First-principles data

At the DFT-r2SCAN level, cubic Ti3InN (titanium indium nitride) in Pm-3m shows a volume per atom of 14.8 Å3/atom.